Computed values

BiSeO in I4/mmm by DFT-PBEsol -> formation energy -0.81 eV per atom
Sn₂C₃ in Imma by PET-OMAD-S (machine-learned potential) (remark: doubtful: it includes the strain energy of another functional's geometry) -> formation energy 1.03 eV per atom
WRuCu in I4mm by OFR2 -> formation energy 0.18 eV per atom
Hf₅RhNi₄ in P4/mmm by RPA@r2SCAN -> formation energy -0.47 eV per atom
Hf2Co3Zn in P-3m1 by DFT-r2SCAN -> formation energy -0.32 eV per atom
Ga₃Al₅N₇P in P3m1 by PET-OMAD-S (machine-learned potential) -> formation energy -1.00 eV per atom
HgN₆ in P2₁/c by PET-OMat-S+D3(BJ) (machine-learned potential) -> formation energy 0.54 eV per atom [measured: HgN6 (Pca21): formation enthalpy 141.5 kcal/mol]
CoIrGeSi₃ in R3m by DFT (LDA) (remark: doubtful: it includes the strain energy of another functional's geometry) -> formation energy -0.42 eV per atom
CaSr2RhO5 in Immm by DFT-r2SCAN -> formation energy -2.33 eV per atom
ordered Cd₀.₄Hg₀.₆S₀.₄Te₀.₆ in Cm by DFT-PBEsol -> formation energy -0.27 eV per atom
Zr₆PtSn in Pm3̄ by r2SCAN+rVV10 -> formation energy -0.53 eV per atom
AgAl₃ in P6₃/mmc by DFT-HSE06 (remark: doubtful: it includes the strain energy of another functional's geometry) -> formation energy 0.21 eV per atom
GdSc₂ZnN in P4/mmm by mBEEF -> formation energy -0.91 eV per atom
Ti₄NbN₄ in I4/m by r2SCAN+SOC -> formation energy -1.72 eV per atom
BaIrPtO₆ in P312 by DFT (LDA) (remark: doubtful: it includes the strain energy of another functional's geometry) -> formation energy -1.48 eV per atom
HfPdNi₂Si₄ in Pm by DFT-r2SCAN (remark: doubtful: it includes the strain energy of another functional's geometry) -> formation energy -0.42 eV per atom
HfFeBC in P4/nmm by MACE-MPA-0 (machine-learned potential) (remark: not the ground state) -> formation energy -0.57 eV per atom
Na₂BeSnP₂ in P3m1 by DFT-PBEsol -> formation energy -0.36 eV per atom
LaYAl2O6 in P4/mmm by SevenNet-0 (machine-learned potential) -> formation energy -3.28 eV per atom
La₂CuN₃ in Immm by DFT-r2SCAN -> formation energy -0.89 eV per atom
Pt2ZnPb2 in P-3m1 by PET-OMat-S (machine-learned potential) -> formation energy -0.24 eV per atom
SrMg2As2O8 in P-3 by AM05 -> formation energy -2.04 eV per atom
Ta₃VRh₂ in Fmm2 by PET-OMat-S (machine-learned potential) -> formation energy -0.21 eV per atom
La₄NbAs₂Te in P2/m by DFT-PBEsol -> formation energy -0.72 eV per atom